Calculated properties

crystal, space group, functional, result, observed
ecandrewsite (zinc metatitanate), -, Boltzmann equation in r²SCAN, "wave-like tunneling fraction of the lattice thermal conductivity at 300 K from the Boltzmann transport equation with r2SCAN 9.24 %; κL anisotropy (max/min) at 300 K from the r²SCAN phonon BTE 1.23; minimum over directions of the lattice thermal conductivity κl at 300 K from r2SCAN Boltzmann transport 5.23 W/mK; mean relative phonon linewidth at 300 K (BTE, r2SCAN) 3.19 %; average κL (r2SCAN, 300 K) 6.04 W/mK", -
Ga4SnSb2Te, I-42m, Boltzmann equation in r²SCAN+rVV10, "wave-like tunneling fraction of the lattice thermal conductivity at 300 K from the Boltzmann transport equation with r2SCAN 1.00 %; κL anisotropy (max/min) at 300 K from the r²SCAN phonon BTE 1.11; minimum over directions of the lattice thermal conductivity κl at 300 K from r2SCAN Boltzmann transport 13.39 W/mK; mean relative phonon linewidth at 300 K (BTE, r2SCAN) 0.70 %; mean phonon thermal conductivity κph at 300 K calculated using r2SCAN with van der Waals corrections 14.4 W/mK", -
24R-silicon carbide, -, Boltzmann equation in r²SCAN, "wave-like tunneling fraction of the lattice thermal conductivity at 300 K from the Boltzmann transport equation with r2SCAN 0.00 %; κL anisotropy (max/min) at 300 K from the r²SCAN phonon BTE 1.34; minimum over directions of the lattice thermal conductivity κl at 300 K from r2SCAN Boltzmann transport 307.12 W/mK; r2SCAN average phonon linewidth-to-frequency ratio at 300 K 0.1 %; average κL (r2SCAN, 300 K) 377.23 W/mK", "SiC (phase not stated): thermal conductivity = 4.9 W/(cm K), or 490 W/(m K) (approximate)"
CsErZnTe3, Cmcm, Boltzmann equation in r²SCAN, "wave-like tunneling fraction of the lattice thermal conductivity at 300 K from the Boltzmann transport equation with r2SCAN 7.86 %; κL anisotropy (max/min) at 300 K from the r²SCAN phonon BTE 4.34; minimum over directions of the lattice thermal conductivity κl at 300 K from r2SCAN Boltzmann transport 0.36 W/mK; mean relative phonon linewidth at 300 K (BTE, r2SCAN) 2.54 %; average κL (r2SCAN, 300 K) 0.90 W/mK", -
Bi10Te3, R-3m, Boltzmann equation in r²SCAN+rVV10, "wave-like tunneling fraction of the lattice thermal conductivity at 300 K from the Boltzmann transport equation with r2SCAN 8.63 %; mean relative phonon linewidth at 300 K (BTE, r2SCAN) 1.41 %", -
dehydroxylated pyrophyllite (Al2Si4O11), -, Boltzmann equation in r²SCAN+rVV10, "wave-like tunneling fraction of the lattice thermal conductivity at 300 K from the Boltzmann transport equation with r2SCAN 8.00 %; κL anisotropy (max/min) at 300 K from the r²SCAN phonon BTE 7.75; minimum over directions of the lattice thermal conductivity κl at 300 K from r2SCAN Boltzmann transport 1.56 W/mK; mean relative phonon linewidth at 300 K (BTE, r2SCAN) 2.50 %; mean phonon thermal conductivity κph at 300 K calculated using r2SCAN with van der Waals corrections 7.72 W/mK", -
GdAsTe, Pnma, Boltzmann equation in r²SCAN, "wave-like tunneling fraction of the lattice thermal conductivity at 300 K from the Boltzmann transport equation with r2SCAN 2.41 %; mean relative phonon linewidth at 300 K (BTE, r2SCAN) 0.85 %", -
YAlO3, Pnma, Boltzmann equation in r²SCAN, wave-like tunneling fraction of the lattice thermal conductivity at 300 K from the Boltzmann transport equation with r2SCAN 5.36 %; κL anisotropy (max/min) at 300 K from the r²SCAN phonon BTE 1.26; minimum over directions of the lattice thermal conductivity κl at 300 K from r2SCAN Boltzmann transport 9.74 W/mK; r2SCAN average phonon linewidth-to-frequency ratio at 300 K 1.5 %; average lattice thermal conductivity at 300 K from the Boltzmann transport equation with r2SCAN 11.29 W/mK, thermal conductivity = 11 W/(m K) (orthorhombic)
TlY5Te5, C2/m, Boltzmann equation in r²SCAN, wave-like tunneling fraction of the lattice thermal conductivity at 300 K from the Boltzmann transport equation with r2SCAN 3.09 %; r2SCAN average phonon linewidth-to-frequency ratio at 300 K 0.9 %, -
ordered CdTe0.75Se0.25, Pmm2, Boltzmann equation in r²SCAN+rVV10, "wave-like tunneling fraction of the lattice thermal conductivity at 300 K from the Boltzmann transport equation with r2SCAN 3.05 %; κL anisotropy (max/min) at 300 K from the r²SCAN phonon BTE 1.13; minimum over directions of the lattice thermal conductivity κl at 300 K from r2SCAN Boltzmann transport 3.47 W/mK; mean relative phonon linewidth at 300 K (BTE, r2SCAN) 3.10 %; mean phonon thermal conductivity κph at 300 K calculated using r2SCAN with van der Waals corrections 3.66 W/mK", -
LuSnSbO6, P312, Boltzmann equation in r²SCAN, "wave-like tunneling fraction of the lattice thermal conductivity at 300 K from the Boltzmann transport equation with r2SCAN 1.16 %; κL anisotropy (max/min) at 300 K from the r²SCAN phonon BTE 1.19; minimum over directions of the lattice thermal conductivity κl at 300 K from r2SCAN Boltzmann transport 12.85 W/mK; mean relative phonon linewidth at 300 K (BTE, r2SCAN) 0.85 %; average lattice thermal conductivity at 300 K from the Boltzmann transport equation with r2SCAN 14.51 W/mK", -
BeCdSn2P4, I-4, Boltzmann equation in r²SCAN, "wave-like tunneling fraction of the lattice thermal conductivity at 300 K from the Boltzmann transport equation with r2SCAN 0.00 %; κL anisotropy (max/min) at 300 K from the r²SCAN phonon BTE 1.08; minimum over directions of the lattice thermal conductivity κl at 300 K from r2SCAN Boltzmann transport 17.15 W/mK; mean relative phonon linewidth at 300 K (BTE, r2SCAN) 0.50 %; average lattice thermal conductivity at 300 K from the Boltzmann transport equation with r2SCAN 18.08 W/mK", -
CaI2, P-3m1, Boltzmann equation in r²SCAN+rVV10, "wave-like tunneling fraction of the lattice thermal conductivity at 300 K from the Boltzmann transport equation with r2SCAN 1.61 %; κL anisotropy (max/min) at 300 K from the r²SCAN phonon BTE 4.23; minimum over directions of the lattice thermal conductivity κl at 300 K from r2SCAN Boltzmann transport 0.72 W/mK; mean relative phonon linewidth at 300 K (BTE, r2SCAN) 1.83 %; average lattice thermal conductivity at 300 K from the Boltzmann transport equation with r2SCAN 2.27 W/mK", -
Mg2In2S5, P-3m1, Boltzmann equation in r²SCAN+rVV10, "wave-like tunneling fraction of the lattice thermal conductivity at 300 K from the Boltzmann transport equation with r2SCAN 3.07 %; κL anisotropy (max/min) at 300 K from the r²SCAN phonon BTE 5.91; minimum over directions of the lattice thermal conductivity κl at 300 K from r2SCAN Boltzmann transport 1.34 W/mK; mean relative phonon linewidth at 300 K (BTE, r2SCAN) 2.45 %; directionally averaged κL at 300 K (r2SCAN, with vdW corrections for layers and chains) 5.72 W/mK", -
CuGa3As2Te2, P-4m2, Boltzmann equation in r²SCAN, wave-like tunneling fraction of the lattice thermal conductivity at 300 K from the Boltzmann transport equation with r2SCAN 0.42 %; κL anisotropy (max/min) at 300 K from the r²SCAN phonon BTE 1.62; minimum over directions of the lattice thermal conductivity κl at 300 K from r2SCAN Boltzmann transport 9.42 W/mK; r2SCAN average phonon linewidth-to-frequency ratio at 300 K 0.7 %; average lattice thermal conductivity at 300 K from the Boltzmann transport equation with r2SCAN 13.34 W/mK, -
ZnInGaSe4, I-4, Boltzmann equation in r²SCAN+rVV10, "wave-like tunneling fraction of the lattice thermal conductivity at 300 K from the Boltzmann transport equation with r2SCAN 0.89 %; κL anisotropy (max/min) at 300 K from the r²SCAN phonon BTE 1.03; minimum over directions of the lattice thermal conductivity κl at 300 K from r2SCAN Boltzmann transport 6.15 W/mK; mean relative phonon linewidth at 300 K (BTE, r2SCAN) 0.80 %; mean phonon thermal conductivity κph at 300 K calculated using r2SCAN with van der Waals corrections 6.27 W/mK", -